Q: What does RPBE//rev-vdW-DF2 give for dissociation of adsorbed Al(C$_{2}$H$_{5}$) into Al* and C$_{2}$H$_{5}$* on Al/Ni-terminated NiAl(110)?
A: The forward barrier E$_{a}$,fwd, referenced to the adsorbed reactant is 1.84 eV.

Q: What does r2SCAN+rVV10 give for the etch step *WF + *F → WF2(g) (the W is an adatom, and takes F from the terrace) on W(110) with a terrace F coverage of 3.5 nm⁻² (surface area of 1.13 nm² per cell) (remark: not checked against measurements)?
A: The ΔE$_{rxn}$ (to adsorbed products) is -0.19 eV and the energy of reaction forming the adsorbed product, lowest-energy structure found is -0.24 eV.

Q: What does ωB97M-V//ωB97X-D3(BJ) give for gaseous WH3⁺ (rearranged, cation of: tungsten trihydride) (remark: a ground state's spin is unsure)?
A: The GS spin multiplicity is 5.

Task: estimate the r2SCAN+rVV10 result for Ir single atom + V_S(top) in free-standing 1T-HfS$_{2}$ monolayer (transition state for permeation through the layer).
Answer: vertical displacement from the sheet midplane, upward positive 0.17 Å, Bader partial charge of iridium -0.83 e, Hirshfeld spin moment of Ir 0.54 Bohr magnetons, net spin moment 1 Bohr magnetons, r$_{min}$(Ir–S) 2.43 Å and r$_{min}$(Ir–Hf) 2.45 Å

Q: What does r2SCAN meta-GGA give for W on the Si site at the (113) twin boundary in C54 TiSi$_{2}$ (solute on the silicon site, offset 0.5 Å from the boundary plane, 0.72 nm² of GB area per solute, lattice constants a < b < c) (remark: not checked against measurements)?
A: The energy change on moving the solute from a substitutional site in bulk TiSi$_{2}$ to the segregation site is -1.24 eV.

Q: What does HSE06+D3(BJ)//r2SCAN+rVV10 give for a 4-atom Ti cluster on bare Si(100), with buckled dimers (p(2×2)) (lowest form found, unreacted with the surface) (remark: the same calculation in r2SCAN+rVV10 missed its lab check; may include a change of the surface itself; an atom lies within the surface; a much lower form may have been missed; the program warned about an electronic state; the flat form isn't level)?
A: The energy per atom to break the cluster up completely into isolated adatoms on the surface is 0.19 eV and the cluster binding energy per atom with respect to atoms in vacuum (> 0 if bound) is 4.72 eV.

Q: What does r2SCAN meta-GGA give for an O atom (bonded to 2 In and 1 Zn; 3.01 Å from the defect) at an O vacancy (charge +2; the missing O was bonded to 1 In, 1 Ga and 1 Zn; nearest metals In at 1.8 Å, Zn at 2.1 Å, Ga at 2.5 Å, Zn at 2.8 Å and Zn at 3.1 Å) in amorphous InGaZnO4 of low density (5.24 g/cm³) (remark: such values missed their lab check; a learned potential made the glass; includes a lasting rearrangement of the glass)?
A: The NQCC C_Q for ¹⁷O is 6.09 MHz and the asymmetry parameter η of the electric field gradient tensor is 0.63.

Q: What does CCSD(T) with measured sublimation enthalpies give for the reaction Ir(C2H4)2(acac)(g) + 16 H2O(g) → Ir(s) + 9 CO2(g) + 47/2 H2(g) (acac: acetylacetonate)?
A: The enthalpy of reaction at 298 K is 6.55 eV.

Q: What does r2SCAN with HSE06 band edges give for the point defect Bi$_\text{C}$ in 4H-carborundum (Wyckoff 2b site, 4-fold coordinated by Si, mean neighbour distance 1.88 Å) (remark: this method missed its lab check)?
A: The most positive thermodynamically stable charge state is 2 e and the lowest stable defect charge state is 0.00 e.

Q: What does HSE06 hybrid DFT give for interstitial H in amorphous In-Ga oxide (In:Ga = 1:1) (mean over 4 sites with 1 In around the site) (remark: a learned potential made the glass; not checked against measurements; in r2SCAN it would probably ionise first at some sites)?
A: The lowest barrier for a single H hop between metal atoms, charge state -1 is 0.81 eV.

Task: estimate the PBEsol at r2SCAN's lattice result for the (B$_\text{Si}$ + H$_\text{i}$) complex in quartz (silicon(IV) oxide) in P3$_{2}$21, #154 (charge state 0, C1 symmetry).
Answer: bond length r(H–O) in the defect centre 0.982 Å, H···A distance (A = nearest acceptor faced by the defect H, here O) 2.139 Å and average B–O bond length over 3 bonds to the defect B 1.377 Å

Q: What does r2SCAN+rVV10 give for wz-ZnO:Na,Ga with 25% Na and 25% Ga as percentages of all cation sites (zero stress, one Zn$_{24}$Na$_{12}$Ga$_{12}$O$_{48}$ special quasirandom structure (SQS)) (remark: this method missed its lab check; the gap is narrow, which makes responses unsure)?
A: The optical dielectric constant normal to the c-axis is 3.89 and the ε$_{∞}$,∥ is 3.95.